Simulation summary

| Formula | Space group | System | Functional | Electron affinity χ [eV] |
|---|---|---|---|---|
| TlCuBiCl₆ | C2, monoclinic | (100) surface plane, 10.4-Å-thick slab | DFT-HSE06 | 5.57 |
| BeZn₃S₄ | I-42m, tetragonal | (100) surface plane, 10.5-Å-thick slab | DFT-HSE06 | 4.71 |